- YRh3B2 (P6/mmm), (10-11) surface: r2SCAN surface energy 1.89 J/m²
- KNiGe (P4/nmm), (001) surface, no spin: r2SCAN+rVV10 surface energy 0.14 J/m²
- Pd2YSi2 (I4/mmm), (103) facet: r2SCAN surface energy 1.37 J/m²
- Ba2CuO2I (R-3m), (0001) surface: r2SCAN+rVV10 surface energy 0.52 J/m²